Simulation summary

calcium gallium sulfide (#74) | r2SCAN | formation energy: -1.09 eV/atom